Computed values

| compound | space group | system | theory | result |
|---|---|---|---|---|
| Pb2AlTaO6 | Fm-3m | -2% biaxial strain in the (001) plane | r²SCAN | E(ε) − E(0) 10.38 meV atom⁻¹; ⟨σ∥⟩ (tension positive) -6.879 GPa |
| In4Al2NSbAs4 | Pm | uniaxially strained by +1.5% along [100] | PBE0-1/3 | E(ε) − E(0) 1.587 meV atom⁻¹; uniaxial stress σ (positive in tension) 1.333 GPa |
| RbLi2BiBr3Cl3 | P1 | (100) in-plane biaxial strain of +0.5% | GGA-PBEsol | E(ε) − E(0) 0.114 meV atom⁻¹; ⟨σ∥⟩ (tension positive) 0.117 GPa |
| ordered In0.5Al0.5P0.5Sb0.5 | R3m | uniaxially strained by -1.2% along [1-100] | MACE-MPA-0 (machine-learned potential) | E(ε) − E(0) 0.767 meV atom⁻¹; uniaxial stress σ (positive in tension) -0.732 GPa |
| ordered Si0.1Ge0.9 | I-4m2 | uniaxially strained by +1.6% along [110] | Tersoff (force field) | E(ε) − E(0) 2.046 meV atom⁻¹; uniaxial stress σ (positive in tension) 1.843 GPa |
| Fe4Al3 | I4/mmm | uniaxially strained by +1.5% along [001] | MEAM (force field) | E(ε) − E(0) 0.903 meV atom⁻¹; uniaxial stress σ (positive in tension) 1.522 GPa |
| ordered MgS0.6Se0.4 | Cm | (001) in-plane biaxial strain of +1.2% | r²SCAN | E(ε) − E(0) 1.447 meV atom⁻¹; ⟨σ∥⟩ (tension positive) 0.798 GPa |
| delafossite YCuO2 | R-3m | uniaxially strained by -2% along [11-20] | r2SCAN+D3(BJ) | E(ε) − E(0) 2.983 meV atom⁻¹; uniaxial stress σ (positive in tension) -3.162 GPa |